Calculated properties

| Formula | Symmetry | Case | Functional | Remark | Result |
|---|---|---|---|---|---|
| Cs2Li2SeTe | P4mm | - | HSE06 | doubtful: it includes the strain energy of another functional's geometry | formation energy -1.2 eV/atom |
| ZrTi2SnS8 | P2/m | (001)-plane biaxial strain: -0.75% | r2SCAN+D3(BJ) | - | energy relative to the unstrained cell 1.244 meV/atom; mean in-plane stress, positive in tension -1.273 GPa |
| Ca2Pd3Zn | R-3m | - | r²SCAN | - | density 6.900 g/cm³; mean distance to the nearest neighbour 2.749 Å; lattice constant a 5.602 Å; lattice constant c 12.35 Å; mean distance from the Zn site to its 6 nearest neighbours 2.617 Å |
| LaThN2I | P21/m | - | optB88-vdW | doubtful: it includes the strain energy of another functional's geometry | formation energy -1.9 eV/atom |
| Cd2SnS2Te | P3m1 | - | PBEsol | - | lowest optical phonon at the zone centre (negative if imaginary) 58.25 cm⁻¹ |
| InNbO4 | Pnc2 | - | HSE06+BSE | - | binding energy of the lowest direct exciton 0.550 eV; refractive index at 589 nm with excitons 2.325 |
| rammelsbergite (nickel diarsenide) | Pnnm | - | TM | - | formation energy -0.3 eV/atom |
| In2CF2 | P-3m1 | - | r²SCAN | - | volume 13 Å³/atom |
| Ni6GeSi2 | P-6 | - | AM05 | - | volume 11 Å³/atom |
| TiTaRe2Mo4 | R-3m | - | r²SCAN | - | resistivity from phonons at 300 K (in the basal plane) 6.433 μΩ cm; resistivity from phonons at 300 K (along c) 6.683 μΩ cm; electron-phonon coupling constant λ 0.180; electrons' mean free path at 300 K 21.82 nm |
| BaSrCdAs2 | Cmc21 | on the lattice of BaSrMgAs2 | r²SCAN | doubtful | static dielectric constant 17 |
| CaYCuSi | F-43m | - | PET-OMat-S (machine-learned potential) | - | longitudinal speed of sound in a polycrystal 4.968 km/s; transverse speed of sound in a polycrystal 2.852 km/s; elastic Debye temperature 338.1 K |
| ordered Ga0.25Al0.75As0.5P0.25Sb0.25 | Pm | (001)-plane biaxial strain: +1% | M11 | - | calculated smallest direct gap 4.959 eV |
| ordered Rb0.5Li0.5GaS2 | I-4 | - | r²SCAN | doubtful | hole mass (harmonic mean over directions) 1.091 m_e |
| MgBe2Se3 | Cc | - | r²SCAN | - | transverse speed of sound in a polycrystal 3.039 km/s; elastic Debye temperature 371.7 K |
| Sn5C3Si2 | Cm | - | PBEsol | - | volume 20 Å³/atom |
| TiNbMoCu | F-43m | (001)-plane biaxial strain: +0.5% | r²SCAN | - | density of states within about 0.2 eV of the Fermi level 0.946 states/eV per atom; mean Fermi velocity 3.465 10⁵ m/s; energy relative to the unstrained cell 0.359 meV/atom; mean in-plane stress, positive in tension 0.859 GPa |
| SnCGeSi5 | Pmm2 | under +2.25% shear between [001] and [010] | HSE06 | without LO-TO splitting | highest zone-center phonon 692 cm-1 |
| Be3ZnSe4 | P-43m | - | GLLB-SC | - | calculated band gap 4.4 eV |
| ordered Ga0.5Al0.5As0.5Sb0.5 | Pmc21 | (100)-plane biaxial strain: -0.5% | PBEsol | - | volume 26 Å³/atom |
| KRbMgZn2Se4 | Cm | - | AM05 | doubtful: it includes the strain energy of another functional's geometry | formation energy -1.0 eV/atom |
| As2Te2Se | P21/m | - | HSE06 | doubtful | density of states within about 0.2 eV of the Fermi level 0.184 states/eV per atom |
| TiTaWCu | F-43m | - | HSE06 | - | calculated band gap 0.0 eV |
| Zr2VIn3 | R-3m | - | HSE06 | - | volume 21 Å³/atom |